First-principles data

formula & space group & case & theory & remark & result \\
\hline
orthorhombic HfO2 & No. 29 & Au diffusing interstitially, path: the lowest for long-range travel along one line, charge +3 & PBEsol & not checked against measurements & migration energy 1.93 eV \\
the gas-phase dissociative electron attachment e⁻ + SiF2Cl → SiFCl + F⁻ & - & - & CCSD(T)//ωB97X-D3(BJ) & not checked against measurements & thermodynamic threshold energy at 0 K 1.24 eV \\
gas-phase DI process e⁻ + H3PO3 → 2e⁻ + HOPHO⁺ + OH & - & parent molecule: phosphonic acid & B2GP-PLYP-D3(BJ)//ωB97X-D3(BJ) & not checked against measurements & thermodynamic threshold energy at 0 K 13.24 eV \\
amorphous gallium zinc oxide with an atomic Ga:Zn ratio of 5:1 & - & Zn atom (bonded to 4 O; 3.47 Å from the defect) at interstitial H (charge -1; as a hydroxyl; nearest metals Ga at 2.4 Å, Ga at 2.4 Å, Zn at 2.9 Å, Ga at 2.9 Å and Ga at 3.3 Å) & HSE06 on r2SCAN geometries & such values missed their lab check; a learned potential made the glass; metals trap two of the electrons, and in HSE06 such forms are almost never as stable as charge +1 & ⁶⁷Zn quadrupolar coupling constant C_Q 23.9 MHz \\
homogeneous gas reaction in which Pt(CH3)2(CO)2 oxidatively adds H2 to afford PtH2(CH3)2(CO)2 & - & - & ωB97X-D3(BJ) & - & Hirshfeld atomic charge on platinum in reactant 1 0.27 e; second-reactant H-H bond length for the bond that reacts 0.76 Å; second-reactant H–H Mayer bond order for the bond that reacts 1.00 \\
amorphous indium zinc oxide with an atomic In:Zn ratio of 1:3 & - & O atom (neighbours Zn at 1.93 Å (which has 4 O), Zn at 2.08 Å (4 O), In at 2.13 Å (4 O), In at 2.48 Å (6 O); 1.81 Å from the defect) at an O vacancy (charge +2; the missing O was bonded to 4 In; nearest metals In at 2.2 Å, In at 2.5 Å, In at 2.6 Å, In at 2.6 Å and Zn at 2.9 Å), 1 eV broadening, energy scale calibrated to ZnO's measured peak & r2SCAN with a full core hole & such values missed their lab check; a learned potential made the glass & E_onset (O K-edge, σ = 0.25 Mb) 531.69 eV; center of gravity of the O K-edge absorption from 528 to 548 eV 538.00 eV; energy of the 1st of 2 peaks in the oxygen K-edge X-ray absorption spectrum 533.4 eV; E_peak (O K-edge XAS, 2nd of 2 peaks) 542.4 eV \\
amorphous Ga2O3 & - & O atom (neighbours Ga at 1.87 Å (which has 4 O), Ga at 1.94 Å (4 O), Ga at 2.22 Å (6 O); H at 1.86 Å; 1.86 Å from the defect) with the most spin in its sphere at interstitial H (charge 0; as H on metal; nearest metals Ga at 1.8 Å, Ga at 2.3 Å, Ga at 2.7 Å, Ga at 3.0 Å and Ga at 3.0 Å) & LAK on r2SCAN geometries & a learned potential made the glass; this form is never the stable one in HSE06 & A_iso(¹⁷O) -112 MHz; smallest-magnitude ¹⁷O A-tensor principal component -52.0 MHz; intermediate-magnitude principal value of the ¹⁷O hyperfine tensor -53.0 MHz; principal value of A(¹⁷O) with the largest magnitude -233 MHz \\
cubic Al3Sc & No. 221 & randomly distributed Sc vacancies, 5.8 per 100 lattice sites, or 23% of the Sc sites, atoms at rest, averaged over directions & r2SCAN + Kubo-Greenwood on PBEsol geometries & not checked against measurements & ρ_res 57.2 μΩ·cm; specific residual resistivity of the defects ρ0/c 9.9 μΩ cm per % of sites \\
initially bare Si0.5Ge0.5(100), with buckled dimers (p(2×2)), after adsorbing 8.2 F per nm² & - & removal of one surface atom as SiF3(g), 1.23 nm² cell & rev-vdW-DF2//r2SCAN+rVV10 & not checked against measurements; a rebuilt layer, which a real surface needn't reach; an upper bound; one random arrangement of the alloy & energy of removal at the most favourable site found, using surface ligands where any are needed 2.84 eV \\
amorphous In-Ga-Zn-O (In:Ga:Zn = 10:1:1) & - & O atom (neighbours In at 2.17 Å (which has 6 O), In at 2.23 Å (5 O), In at 2.23 Å (5 O), In at 2.27 Å (6 O)), defect-free, quenched sample 4 & r2SCAN & not checked against measurements; a learned potential made the glass & initial-state O 1s binding energy relative to the average for oxygen in the defect-free film -0.40 eV \\
reaction of SiH2Cl2 with SiH4 to form SiH3SiH2Cl and HCl in the gas phase & - & - & ωB97X-D3(BJ) & - & entropy of the singlet transition state relative to the separated reactants at 298 K and 1 bar -133.1 J/(mol K); ΔE_ZPE (singlet TS minus separated reactants) -0.6 kJ mol⁻¹ \\
gaseous SnMe2 & - & name: dimethyltin & PBE0-D3(BJ)//ωB97X-D3(BJ) & not checked against measurements & vertical IP 7.90 eV; AIE 7.57 eV; vertical electron affinity EA_v 0.69 eV; adiabatic electron affinity 0.78 eV; first VDE of the corresponding monoanion 0.79 eV \\
rhombohedral LiNbO3 & No. 161 & LiNbO3-type structure, in tension along [10-11], other stresses relaxed & HSE06 on r2SCAN geometries & the same calculation in r2SCAN missed its lab check; the structure may change to another form before the highest stress; in r2SCAN an instability sets in before the peak & theoretical tensile strength (estimated at the strain of the r2SCAN stress peak) 10.7 GPa \\
gas-phase OsS homolysis to Os and S & - & - & B2GP-PLYP-D3(BJ)//ωB97X-D3(BJ) & not checked against measurements; includes a large, rough spin-orbit shift & bond dissociation energy at 0 K 4.11 eV \\
reaction TiCpCl* → Ti(Cp)* + Cl* on N/Ti-terminated TiN(100) & - & - & r2SCAN+rVV10//rev-vdW-DF2 & this method puts whole depositions too far uphill & reaction energy for separately adsorbed reactants and products 1.13 eV \\
m-HfO2(010) with TiN(001) top and bottom electrodes and 3.7 additional O atoms per nm² & - & O atom (bonded to 4 Hf at 2.05 to 2.22 Å; 2.6 Å from the defect's centre; 4.5 Å into the monoclinic HfO2(010) from the electrode's outer plane) at interstitial O (2.0 Å into the monoclinic HfO2(010) from the electrode's outer plane) in a stack & PBEsol ΔSCF on r2SCAN geometries & atoms' shifts narrowly missed their lab check; one small model of the interface; includes a wider rearrangement of the stack; the shift's zero is unsure by a few tenths of an eV & oxygen 1s core-electron binding energy relative to its average between 3 and 5.5 Å from the metal in defect-free monoclinic HfO2(010) 0.46 eV; initial-state binding-energy shift ΔE_init of O 1s w.r.t. the site average in pristine m-HfO2(010) at a distance of 3 to 5.5 Å from the metal 0.36 eV; O 1s final-state shift relative to the mean line of defect-free monoclinic HfO2(010) between 3 and 5.5 Å from the metal 0.10 eV \\
SiH2Cl2 on the 2×1 Si(100) surface, each dimer half OH- and half H-terminated, with the OH ends all on one side of the row & - & coverage 0.85 per nm², intact & r2SCAN+rVV10 & - & adsorption-induced deformation energy of the surface 0.04 eV; deformation energy of the adsorbate 0.03 eV; interaction energy (E_int) of the distorted fragments, adsorbate and surface -0.53 eV; non-local van der Waals contribution to the adsorption energy -0.23 eV; zero-point vibrational energy difference upon adsorption 0.03 eV; highest harmonic wavenumber of the adsorbate 2302 cm⁻¹ \\
amorphous Al2O3 with 7.2 OH per nm² & - & reaction pyrrole → NC4H4* + H* (by N-H scission), 1.11 nm² cell & r2SCAN+rVV10 & not checked against measurements; one patch of a glass that a learned potential made; the slab has a lower form & reaction energy from the separated reactants to the adsorbed products 0.24 eV \\
gaseous Al(MeCp)Me2 & - & name: dimethyl(methylcyclopentadienyl)aluminium & ωB97M-V//ωB97X-D3(BJ) & - & change in cation energy upon geometry optimization from the neutral structure -0.29 eV \\
C2/m β-Ga2O3 with 1.67% Ge substitution on the Ga sublattice (6.3×10²⁰ dopants/cm³) & - & periodic array of neutral dopants, site beside 4 O, at the undoped r2SCAN lattice, site symmetry m, no spin-orbit coupling & r2SCAN & not checked against measurements; another form is close in energy, and other methods may prefer it & Fermi level position above the CBM 0.832 eV \\
gas-phase dissociative electron attachment e⁻ + CF2=C=CF2 → C3F3 + F⁻ & - & parent molecule: tetrafluoroallene & B2GP-PLYP-D3(BJ)//ωB97X-D3(BJ) & not checked against measurements & thermodynamic threshold energy at 0 K 1.69 eV \\
melt-quenched amorphous InGaZnO4 (quench rate 270 K/ps) & - & O atom (neighbours Ga at 1.84 Å (which has 4 O), Ga at 1.86 Å (4 O), In at 2.18 Å (5 O)), defect-free, quenched sample 4, 1 eV broadening, energy scale calibrated to ZnO's measured peak & r2SCAN with half a core hole & such values missed their lab check; a learned potential made the glass & E_onset (O K-edge, σ = 0.25 Mb) 532.54 eV; center of gravity of the O K-edge absorption from 528 to 548 eV 538.89 eV; photon energy at the only peak of the oxygen K-edge X-ray absorption spectrum 537.2 eV \\
gaseous InMe2Et⁺ & - & doublet, cation of: ethyldimethylindium & ωB97X-D3(BJ) & - & zero-point vibrational energy 3.661 eV \\
4H-SiC & - & C-site Cu, 4H polytype, quasi-cubic (k) C site, neutral, 3 unpaired electrons & r2SCAN + T-matrix & not checked against measurements; leaves out scattering by the defect's spin or reorientation & resonant frequency of phonon–defect scattering 4.2 THz \\
T-phase (P4mm) BaTiO3 (001) layer between two grounded Pt (001) contacts & - & 17 cation planes thick, ending in TiO2, at -3% biaxial strain, fcc Pt strained to fit the film, abrupt single-domain model & TASK on r2SCAN+rVV10 geometries & not checked against measurements; a band edge is near the Fermi level in r2SCAN+rVV10, so carriers may spill into the film & out-of-plane electric field in the film (negative when opposite to the polarization) -2.0 MV/cm \\
amorphous gallium zinc oxide with an atomic Ga:Zn ratio of 1:1 & - & Zn atom (neighbours O at 1.99, 2.05, 2.06 and 2.21 Å; H at 1.72 Å; nearest metal Zn at 2.91 Å; 1.72 Å from the defect) at interstitial H (charge -1; as H on metal; nearest metals Zn at 1.7 Å, Zn at 1.8 Å, Ga at 2.5 Å, Zn at 3.1 Å and Ga at 3.3 Å) & r2SCAN & such values missed their lab check; a learned potential made the glass; usually not the lowest form at this charge & ⁶⁷Zn quadrupolar coupling constant C_Q 23.6 MHz; asymmetry ηQ of the quadrupole coupling tensor 0.10 \\
amorphous In-Ga-Zn-O (In:Ga:Zn = 5:1:3) & - & In atom (bonded to 6 O; 3.61 Å from the defect) at an O vacancy (charge +2; the missing O was bonded to 3 In and 1 Zn; nearest metals Zn at 2.1 Å, In at 2.5 Å, In at 2.8 Å, In at 2.9 Å and Zn at 3.2 Å) & HSE06 on r2SCAN geometries & such values missed their lab check, which had only other elements; a learned potential made the glass; includes a lasting rearrangement of the glass & ¹¹⁵In quadrupolar coupling constant C_Q -325 MHz \\
amorphous In-Ga-Zn oxide (In:Ga:Zn = 1:3:2) & - & In atom (bonded to 4 O and 1 H; to 5 O without the defect; 2.22 Å from the defect) at an O vacancy holding one H (charge +1; as H on metal; the missing O was bonded to 2 In and 1 Ga; nearest metals Ga at 1.8 Å, In at 2.1 Å, In at 2.2 Å, Ga at 3.1 Å and Ga at 3.2 Å) & r2SCAN & not checked against measurements; a learned potential made the glass; without the cell's charged background, about 0.2 eV higher per unit of positive charge; with the core hole its sign may differ & initial-state In 1s binding energy relative to the average for indium in the defect-free film 0.62 eV; initial-state indium 1s core-electron binding energy minus that of the same atom without the defect 0.70 eV \\
ZrO2:La (12.5 cat%) in the monoclinic P21/c phase with compensating V_O on 3.12% of sites & - & clamped to the polar phase's (001) plane at +2% biaxial strain, in its own lowest orientation, one quasi-random Zr28La4O62 cell & LDA & not checked against measurements & shortest edge length of the pseudo-cubic unit cell 5.178 Å; intermediate pseudocubic lattice parameter 5.195 Å; largest pseudocubic lattice parameter 5.308 Å \\
*SiHCl3 → *SiCl3 + *H on the Ni/Si-terminated NiSi(111) facet & - & - & optB88-vdW//rev-vdW-DF2 & the same calculation in rev-vdW-DF2 missed its lab check & activation energy from the adsorbed reactant 0.36 eV; ETS − E(gas-phase reactant) -0.13 eV \\
amorphous In-Ga-Zn-O (In:Ga:Zn = 1:1:2) & - & O atom (bonded to 2 Ga and 1 Zn; 3.12 Å from the defect) (the higher in coupling of 2 such) at an O vacancy (charge +2; the missing O was bonded to 1 In and 2 Ga; nearest metals In at 2.2 Å, Ga at 3.0 Å, Ga at 3.0 Å, Zn at 3.1 Å and Ga at 3.4 Å) & r2SCAN & such values missed their lab check; a learned potential made the glass & ¹⁷O quadrupolar coupling constant C_Q 4.24 MHz; asymmetry ηQ of the quadrupole coupling tensor 0.61 \\
tetragonal P42/nmc Hf0.5Zr0.5O2 with Ga substituting 6.25% of the cation sites and charge-compensating vacancies on 1.56% of the O sites & - & clamped to the polar phase's (111) plane at 0% biaxial strain, in its own lowest orientation, one quasi-random Hf15Zr15Ga2O63 cell & r2SCAN+rVV10 & the tetragonal cell is distorted, and is tetragonal only on average & density 8.105 g/cm³; effective polar phonon frequency 194 cm⁻¹ \\